| compound | system | functional | remark | result |
|---|---|---|---|---|
| amorphous MoO<sub>3</sub> with an OH density of 4.1 nm⁻², as a model of native Mo oxide | butanal adsorbed, 1.46 nm² cell | transition-state theory on optB88-vdW//r2SCAN+rVV10 | not checked against measurements; one patch of a glass that a learned potential made | Arrhenius activation energy for molecular desorption (250 °C) 1.03 eV; decadic logarithm of the molecular desorption rate constant in s⁻¹ at 150 °C 5.2; decadic logarithm of the molecular desorption rate constant in s⁻¹ at 250 °C 7.6; decadic logarithm of the molecular desorption rate constant in s⁻¹ at 350 °C 9.2; decadic logarithm of the molecular desorption rate constant in s⁻¹ at 450 °C 10.3 |
| bare Ru(10-10) | (dimethylamino)trimethylsilane adsorbed, 0.92 nm² cell | transition-state theory on r2SCAN+rVV10 | r2SCAN+rVV10's magnetism here may be an artefact | Arrhenius activation energy for molecular desorption (250 °C) 1.82 eV; log10 of the prefactor of molecular desorption in s⁻¹ at 250 °C 19.0; decadic logarithm of the molecular desorption rate constant in s⁻¹ at 150 °C -2.7; decadic logarithm of the molecular desorption rate constant in s⁻¹ at 250 °C 1.5; decadic logarithm of the molecular desorption rate constant in s⁻¹ at 350 °C 4.3; decadic logarithm of the molecular desorption rate constant in s⁻¹ at 450 °C 6.3 |
| a-Al<sub>2</sub>O<sub>3</sub> slab with 7.2 surface OH per nm² | Mo(CO)6 adsorbed on a full inhibitor layer of acetic acid (bound by AcOH + OH* → C2H3O2* + H2O; 5.4 per nm²), less one molecule per cell,, 1.11 nm² cell | transition-state theory on r2SCAN+rVV10 | not checked against measurements; one patch of a glass that a learned potential made; the reference layer relaxed to a lower form; the slab has a lower form; with estimated vibrations | Arrhenius activation energy for molecular desorption (250 °C) 0.63 eV; log10 of the prefactor of molecular desorption in s⁻¹ at 250 °C 16.4; decadic logarithm of the molecular desorption rate constant in s⁻¹ at 150 °C 8.9; decadic logarithm of the molecular desorption rate constant in s⁻¹ at 250 °C 10.4; decadic logarithm of the molecular desorption rate constant in s⁻¹ at 350 °C 11.3 |
| amorphous Si3N4 with 4.3 NH2 and 4.3 NH per nm² | HCOOH adsorbed, 1.16 nm² cell | transition-state theory on ωB97M-V//r2SCAN+rVV10 | not checked against measurements; one patch of a glass that a learned potential made; the slab has a lower form | Arrhenius activation energy for molecular desorption (250 °C) 0.84 eV; decadic logarithm of the molecular desorption rate constant in s⁻¹ at 150 °C 7.5; decadic logarithm of the molecular desorption rate constant in s⁻¹ at 250 °C 9.4; decadic logarithm of the molecular desorption rate constant in s⁻¹ at 350 °C 10.7; decadic logarithm of the molecular desorption rate constant in s⁻¹ at 450 °C 11.6 |